Computed values

| Crystal | Space group | Case | Theory | Remark | Result |
|---|---|---|---|---|---|
| NbSi2 | P6222 | migration of the O interstitial | r2SCAN+rVV10 on rescaled r2SCAN geometries | not checked against measurements; reaching this path from the most stable site may cost more | activation barrier for 3D migration neglecting zero-point vibrational energy 0.89 eV; 3D diffusion barrier with r2SCAN zero-point correction 0.87 eV |
| solid LaF3 | P-3c1 | etch reaction LaF3(s) + 2 Hdmae(g) → LaF(dmae)2(g) + 2 HF(g) (dmae = 2-dimethylaminoethoxide) | ωB97M-V//r2SCAN+rVV10 | only r2SCAN+rVV10 has a lab check's verdict | energy of the overall reaction per atom removed 4.95 eV |
| monoclinic HfO2 | - | Si–Ti complex (Si_Hf–Ti_Hf), charge -1, C1 symmetry, local vibrational mode: the highest of 3, mainly a stretch of O-Si | r2SCAN | its lab check passed, but had no case like this | ν_harm 901 cm^-1; harmonic wavenumber for ²⁸Si → ³⁰Si isotopic substitution at the Si atom of the defect 891 cm^-1; ¹⁸O-labelled mode wavenumber in the harmonic approximation (label replacing one ¹⁶O at 1.64 Å from the Si of the defect) 887 cm^-1 |
| MoO2Cl2 adsorbed on fluorinated hexagonal La2O3(0001), with 15.0 F per nm² | - | coverage 0.83 per nm², intact | HSE06-D3//r2SCAN+rVV10 | not checked against measurements; one of several forms of this termination; the surface is metastable, as it has a lower form | adsorption energy, defined as E(adsorbate/surface) − E(surface) − E(free adsorbate) -1.20 eV |
| amorphous indium-zinc oxide (5:1 In:Zn) | - | O atom (neighbours In at 2.08 Å (which has 6 O), In at 2.17 Å (6 O), In at 2.28 Å (5 O), In at 2.29 Å (6 O)), quenched, defect-free, sample ID 7 | LAK ΔSCF on r2SCAN geometries | not checked against measurements; a learned potential made the glass | O 1s core-level shift (CLS) from the mean O binding energy in the pristine film 0.14 eV |
| AlN(000-1) covered with H | - | reaction InCH3(g) + H* → InH(CH3)* (insertion in a surface bond) at a surface N atom, 0.75 ML H (per top-layer atom), cell area 1.00 nm² | rev-vdW-DF2//r2SCAN+rVV10 | not checked against measurements | activation energy from the adsorbed state 1.47 eV; saddle-point energy relative to the reactant asymptote 0.39 eV; activation barrier for the reverse reaction 1.13 eV |
| amorphous oxide with a metal composition of In:Ga:Zn = 10:1:1 | - | In atom (bonded to 5 O; 2.89 Å from the defect) at interstitial H (charge -1; as H on metal; nearest metals Ga at 1.6 Å, In at 2.9 Å, In at 3.1 Å, Zn at 3.2 Å and In at 3.3 Å) | r2SCAN | such values missed their lab check, which had only other elements; a learned potential made the glass; the structure isn't a minimum in HSE06; usually not the lowest form at this charge | ¹¹⁵In NMR quadrupolar coupling parameter C_Q 289 MHz; EFG tensor asymmetry 0.19 |
| elementary step SiH2Cl2* → SiH2Cl* + Cl* on the Cl-precovered (9.2 per nm²) Si-terminated TaSi2(10-12) surface | - | periodic surface cell of 1.53 square nanometres | harmonic transition-state theory on rev-vdW-DF2 | this method missed its lab check on clean surfaces' barriers; the layer has a lower arrangement that the search missed; the surface itself rearranges; counts from the reactant's rearranged layer; the top may be too high, as its layer is in a higher form than the reactant's; may include a further rebuilding of the surface; the layer is metastable; only an estimate, as no saddle converged | log10 γ (reaction probability per gas-phase collision with the surface, no blocking by the layer, 300 °C) -26.8 |
| clean (100) surface of silicon with p(2×2) ordering of buckled dimers | - | C atom (in C4H10N; bonded to 3 H and C; one of 2 alike) of reacted SiH2(NEt2)2 (split into C4H12NSi (on Si) and C4H10N (on Si)), at a coverage of 0.42/nm² | r2SCAN ΔSCF on r2SCAN+rVV10 geometries | not checked against measurements; other products may be lower | C 1s core-level shift (CLS) relative to C bonded to 3 H and C in gas-phase SiH2(NEt2)2 -0.70 eV; initial-state part of the C 1s shift (relative to C bonded to 3 H and C in gaseous SiH2(NEt2)2) 0.74 eV; final-state (screening) part of the C 1s shift (relative to C bonded to 3 H and C in gaseous SiH2(NEt2)2) -1.44 eV |
| protonolysis reaction In(CH3)3 + (CH3)3CNH2 → In((CH3)3CNH)(CH3)2 + CH4 in the gas phase | - | - | r2SCAN-D4//ωB97X-D3(BJ) | the same calculation in ωB97M-V missed its lab check on activation energies | enthalpy of the singlet transition state relative to the separated reactants at 298 K 45.8 kJ/mol |
| Ni3Si | Pm-3m | Be-on-Si substitution (Be_Si), chemical-potential range limited by precipitation of the pure elements or by vacancies forming spontaneously, without other compounds as competing phases | PBEsol on r2SCAN geometries | not checked against measurements | heat of solution of bulk beryllium at the Ni-rich limit -0.71 eV; heat of solution of bulk beryllium at the Si-rich limit 1.41 eV |
| the reaction Cu(P(CH3)3)(Cp)* + H* → Cu(P(CH3)3)* + CpH* on Al/Cu-terminated θ-CuAl2(101) | - | - | r2SCAN+rVV10//rev-vdW-DF2 | this method puts whole depositions too far uphill; a bond is so stretched that an adsorbate may be little more than its pieces | reaction energy with each species adsorbed separately -0.69 eV |
| ordered Hf0.5Zr0.5O2 | Pc | Si–Ta complex (Si_Hf–Ta_Hf), polar orthorhombic phase, Hf and Zr in alternate (001) planes, charge 0, spin 1/2, about C1 symmetry, nucleus: O with 2 Zr at 2.08 to 2.13 Å and 1 Ta at 2.14 Å, 2.14 Å from the atom with the most spin | HSE06 | this charge is never the stable one | ¹⁷O HFC principal value A_ii (lowest in magnitude) 4.84 MHz; oxygen-17 hyperfine interaction tensor eigenvalue with the middle absolute value 6.26 MHz; principal component of A(¹⁷O) with the largest absolute value -7.51 MHz; A_iso^core(¹⁷O) 1.79 MHz |
| Ta2O5 (amorphous, 4.7 surface OH per nm²) | - | Cl atom (bonded to Ta of the surface; accepting an H bond from O) of reacted HCl (split into Cl (on Ta) and H (on O)), at a coverage of 0.79/nm² | r2SCAN+rVV10 | one small patch, and a learned potential made the glass; the surface is metastable, as it has a lower form; other products may be lower | Cl–Ta(surf) bond length 2.52 Å; acceptor···H separation in the H bond accepted from O–H 2.24 Å; height relative to the topmost heavy atom of the surface before adsorption -0.7 Å |
| α-GeSe | - | Au-on-Ge substitution (Au_Ge) | r2SCAN+rVV10 | - | nearest-neighbor Au-Se distance (charge state 0) 2.43 Å; Au displacement from the ideal lattice site, charge state 0 0.90 Å; nearest-neighbor Au-Se distance (charge state -1) 2.45 Å; Au displacement from the ideal lattice site, charge state -1 0.92 Å; nearest-neighbor Au-Ge distance (charge state -3) 2.45 Å; Au displacement from the ideal lattice site, charge state -3 0.83 Å |
| wurtzite ZnO | - | S-on-O substitution (S_O), spin magnetic moments of 0 and 1 μB in charge states +2 and +1, respectively | DD-r2SCAN | one charge is never the lowest (negative U) | mass-weighted lattice relaxation ΔQ between the +2 and +1 charge states 9.75 amu^½ Å; ΔR_max between charge states +2 and +1 1.13 Å |
| amorphous oxide with a metal composition of In:Ga:Zn = 1:2:1 | - | Zn atom (bonded to 4 O; to 5 O without the defect; 2.64 Å from the defect) at an O vacancy (charge +2; the missing O was bonded to 2 In, 1 Ga and 1 Zn; nearest metals Ga at 2.1 Å, In at 2.3 Å, Zn at 2.6 Å, In at 3.1 Å and Zn at 3.3 Å) | LAK on r2SCAN geometries | such values missed their lab check; a learned potential made the glass; the sign means little, as η is near 1 | QCC C_Q for Zn-67 26.4 MHz |
| zincblende GaSb | - | O-on-Sb substitution (O_Sb), charge +1, C3v symmetry, local vibrational mode: the highest of 3, 2-fold degenerate | HSE06 at r2SCAN's lattice | - | harmonic frequency calculated in the 64-atom host supercell with one k-point 366 cm^-1 |
| the aqueous cleavage of the Si-Si bond of SiH2(OH)-SiH3 (a cluster model of silicon) by HF2⁻ with NH4⁺ | - | 3 further explicit waters, etchant at 1 mol/L, its parts already together, associative path | PBE0-D3(BJ)/SMD//B3LYP-D4 | this method missed its lab check; no saddle was found, so a constrained structure stands in for it | relative Gibbs free energy of TS1 (Si-F bond forming and 2 H transfers, 25 °C, separated reactants set to zero) 70.1 kJ/mol |
| amorphous indium-gallium oxide (2:1 In:Ga) | - | O atom (bonded to 2 In and 1 Ga; 2.67 Å from the defect) at an O vacancy (charge 0; the missing O was bonded to 2 In and 2 Ga; nearest metals Ga at 1.6 Å, Ga at 1.7 Å, In at 2.6 Å, In at 2.8 Å and Ga at 3.4 Å) | r2SCAN | not checked against measurements; a learned potential made the glass; includes a lasting rearrangement of the glass; with the core hole its sign may differ | initial-state O 1s binding energy relative to the average for oxygen in the defect-free film 0.27 eV; initial-state contribution to the O 1s binding energy shift, referenced to the same atom with no defect present 0.26 eV |
| amorphous indium-gallium oxide (1:2 In:Ga) | - | O atom (bonded to 2 In and 2 Ga at 1.85 to 2.25 Å), quenched, defect-free, sample ID 4 | r2SCAN | such values missed their lab check; a learned potential made the glass | ¹⁷O C_Q 2.02 MHz; EFG tensor asymmetry 0.31 |
| amorphous gallium-zinc oxide (1:5 Ga:Zn) | - | O atom (neighbours Zn at 1.84 Å (which has 4 O), Zn at 1.98 Å (4 O), Zn at 1.99 Å (4 O), Zn at 2.09 Å (4 O)), quenched, defect-free, sample ID 5 | HSE06 ΔSCF on r2SCAN geometries | not checked against measurements; a learned potential made the glass | O 1s core-level shift (CLS) from the mean O binding energy in the pristine film -0.16 eV |
| the reaction Ir(EtCp)(chd)* → Ir(cyclo[CH2CHCHCHCHCH])(EtCp)* + H* on Ir(211) | - | chd: 1,3-cyclohexadiene | r2SCAN+rVV10//rev-vdW-DF2 | the same calculation in rev-vdW-DF2 missed its lab check; an adsorbate's ring lies on the surface, and has nearly left its metal; DFT didn't follow the whole path | E_a from the adsorbed reactant 0.15 eV |
| RuSi | Pm-3m | Ti diffusing by the vacancy mechanism, on the Si sublattice, in a pair with one Si vacancy | r2SCAN | - | QTAIM charge of Ti in the ground-state configuration 1.49 e; Ti magnetic moment in the lowest-energy configuration 0 Bohr magnetons; ΔV_rel (ground state) -3.0 Å³; shortest Ti–Ru interatomic distance in the most stable configuration 2.52 Å; shortest Ti–Si interatomic distance in the most stable configuration 2.88 Å |
| alpha-Al2O3 | R-3c | Cl on O's site next to Y on Al's site, charge +1, atom: Y with 9 O at 2.02 to 3.00 Å and 1 Cl at 2.54 Å, part of the defect | r2SCAN ΔSCF | such values missed their lab check, which had only other elements | Y 3d core-level binding energy shift relative to substitutional Y on the Al site in charge state 0 0.63 eV; initial-state Y 3d binding-energy shift with respect to the Y_Al defect with charge 0 0.79 eV; core-hole screening contribution to the Y 3d binding-energy shift with respect to substitutional Y_Al with charge 0 -0.16 eV |
| amorphous In-Zn oxide (In:Zn = 2:1) | - | O atom (bonded to 3 In and 1 Zn at 2.04 to 2.21 Å), defect-free, quenched sample 8 | r2SCAN | such values missed their lab check; a learned potential made the glass | ¹⁷O C_Q -2.44 MHz; EFG tensor asymmetry 0.74 |
| the gas-phase dissociation AsMe2(OiPr)⁺ → AsMe2 + OiPr⁺ (rearranged) | - | - | ωB97M-V//ωB97X-D3(BJ) | not checked against measurements | 0 K dissociation energy 0.68 eV |
| sulfur interfacial diffusion at the coincidence-lattice interface of Ir(111) against N-terminated WC-type TaN(0001) | - | near-coincidence 16:13 cell, rotated through 13.9°, TaN layer under 2.7% and 2.7% in-plane strain | r2SCAN | this method missed its lab check; an idealized interface | segregation energy relative to the most stable site in bulk Ir (negative = favourable) -2.50 eV |
| Al(C2H5)2(hfac) adsorbed on Al/Cu-terminated η2-CuAl(001) (axes b < c < a) | - | hfac: hexafluoroacetylacetonate | rev-vdW-DF2 | this method missed its lab check on binding energies | free energy of adsorption with harmonic vibrational contributions at 200 °C and 10 Pa -1.28 eV; free energy of adsorption with harmonic vibrational contributions at 300 °C and 10 Pa -0.95 eV; free energy of adsorption with harmonic vibrational contributions at 400 °C and 10 Pa -0.62 eV |
| amorphous In-Zn oxide (In:Zn = 1:2) | - | H atom (neighbours Zn at 1.68 Å (which has 3 O), Zn at 1.76 Å (3 O), In at 1.97 Å (3 O); nearest O at 2.74 and 2.74 Å) at an O vacancy with two H 4.3 Å away (charge 0; as two H on metals; the missing O was bonded to 4 In; the metals nearest to the vacant site are In at 2.2 Å, In at 2.7 Å, In at 2.7 Å, In at 2.9 Å and Zn at 3.0 Å) | r2SCAN | such values missed their lab check, which had only other elements; a learned potential made the glass; includes a lasting rearrangement of the glass | electric quadrupole coupling constant C_Q of the ²H nucleus -0.053 MHz; EFG tensor asymmetry 0.14 |
| bare Ni(111) | - | ordered monolayer of the carboxylic acid C12H24O2 (R-COOH → RCOO* + ½ H2, R = undecyl), 3.85 molecules per nm², 1 per cell | rev-vdW-DF2 | - | n(gauche) for the tail bonds 0 per cell; average number of bonds between adsorbate and surface, N_b 2 per molecule; mean d(O_mol–Ni_surf) 1.94 Å |
| a bilayer of GaSe-type GaInS2 (S-Ga-In-S from the bottom) on GaSe in AbbA BaaB stacking | - | sites lettered from the bottom, anions in capitals, strained to a common lattice | rev-vdW-DF2 | not checked against measurements; sensitive to the choice of valence shells | d_int (distance between the layers' facing atomic planes) 3.185 Å |